Simulation summary

We ran HSE on a 2D form of SbSe4V (remark: not the ground state) and found that its net magnetization is 0.2 μ_B/atom.